DFT results

With HSE06 hybrid DFT, we obtain for double perovskite LiSm2IrO6 (remark: 4f levels left out) a calculated direct band gap of 1.52 eV.